Simulation summary

Calculations on Cd2Zn2SeTe3 in P-4m2, no. 115 with AK13 yield a hole mass (harmonic mean over directions) of 0.346 m_e and a median energy of the optical transitions of 5.197 eV.